Q: What does r2SCAN on HSE06 geometries give for a complex of a substitutional Se impurity and a substitutional Se impurity (Se_Si–Se_Si) in silicon (charge +1, spin 1/2, about D3d symmetry, nucleus: Si with 4 Si at 2.35 to 2.36 Å, 5.86 Å from the atom with the most spin, mean of 12 alike) (remark: probably depends on the cell's size; sensitive to the k-mesh; the isotropic part lacks core polarization)?
A: The isotropic ²⁹Si hyperfine coupling a is -9.80 MHz and the axial ²⁹Si hyperfine coupling b (A∥ = a + 2b) is -0.39 MHz.

Task: estimate the PBEsol on HSE06 geometries result for Pd on Si's site in 4H-SiC (P63mc) (4H polytype, charge +1, spin 1/2, on the hexagonal site of Si, about C3v symmetry, nucleus: Si with 4 C at 1.86 to 1.88 Å, 1.86 Å from the atom with the most spin, mean of 3 alike) (remark: the isotropic part lacks core polarization).
Answer: isotropic ²⁹Si hyperfine coupling a 10.8 MHz and axial ²⁹Si hyperfine coupling b (A∥ = a + 2b) -0.20 MHz